C11 Na2 V6 (Fmmm)
functional: r2SCAN
bulk modulus K: 119 GPa

C1 N1 Zr2 (P6_3/mmc)
functional: r2SCAN
formation enthalpy: -1.35 eV atom⁻¹

Cd5I8 (P2/m)
functional: r²SCAN+rVV10
mass per unit volume: 5.37 g/cm^3
cohesive energy: 1.99 eV atom⁻¹

Ni20Zn2GaB6 (Fm-3m)
functional: r2SCAN
magnetic moment: 0.00 Bohr magnetons per atom

tungsten trioxide (WO3) (R3c)
functional: r²SCAN+U
mass per unit volume: 7.23 g/cm^3
energy above the convex hull of competing phases: -56 meV/atom
expt.: WO3 (P21/c): density = 7.16 g/cm³ (crystalline, approximate)

Ac4 Ga1 N5 (Cmc2_1)
functional: r²SCAN+rVV10
magnetic moment: 0.00 Bohr magnetons per atom

Ge1 Sn1 Zr1 (Cmcm)
functional: r2SCAN
cell volume per atom: 20.6 Å3/atom

Mn4 Sn4 W1 (C2/m)
functional: r2SCAN
rigidity modulus: 34 GPa
Young's modulus E: 88 GPa

Mg2RhAuSb2 (I-42d)
functional: r²SCAN+rVV10
formation enthalpy: -0.54 eV atom⁻¹

Bi2 F4 O1 (Cmcm)
functional: r2SCAN
cell volume per atom: 14.8 Å3/atom

Ag1 Cu4 I5 (I-4)
functional: r2SCAN
formation enthalpy: -0.21 eV atom⁻¹

Li4 O22 Po1 Ta7 (P1)
functional: r²SCANh
magnetic moment: 0.00 Bohr magnetons per atom

Cu1 Sb1 Sc1 (P3m1), (01-13) surface
functional: r2SCAN
surface energy γ: 0.93 J/m²

As3 Cd2 P1 Sn2 (C2)
functional: r²SCAN+rVV10
rigidity modulus: 27 GPa
Young's modulus E: 70 GPa

BeAl2C2 (P-3m1)
functional: r2SCAN
cell volume per atom: 10.1 Å3/atom

O1 Sb2 Se2 (C2/m), Se monovacancy
functional: the study of a defect in HSE06 (with r²SCAN+rVV10's lattice and size correction)
HSE06 energy separation between the deepest anion vacancy level and the nearer band edge: 0.45 eV
HSE06 donor charge transition level below the conduction band minimum: 0.45 eV

Ba3 Cs1 Ir6 O19 (R3)
functional: r2SCAN
remark: with spin-orbit coupling
energy above the convex hull of competing phases: 32 meV/atom

Bi2 Ca1 O6 (P-31m)
functional: r²SCAN+rVV10
bulk modulus K: 95 GPa

Ba1 Cu3 F1 Gd12 O23 (P1), (01-1) surface
functional: r2SCAN
remark: may be polar
surface energy γ: 0.81 J/m²

In1 Na26 Nb7 O32 (P1)
functional: HSE06
theoretical lowest direct bandgap: 4.33 eV

Ir2 O1 Sn1 Ti3 (Fd-3m), (100) surface
functional: r2SCAN
surface energy γ: 1.88 J/m²

Al1 Cu1 Pt4 (Cmmm), (010) surface
functional: r2SCAN
electron work function: 5.48 eV

Co15IrPt56 (C2/m)
functional: r2SCAN
rigidity modulus: 96 GPa
Young's modulus E: 255 GPa

Mg1 Nb2 Ta1 (P4/nmm)
functional: r²SCAN+rVV10
cell volume per atom: 18.8 Å3/atom